First-principles data

formula  symmetry  case  functional  surface energy [J m⁻²]
Cu2WO4  P-1  (01-1) surface, ending in half a plane of Cu over O  DFT (r2SCAN)  0.29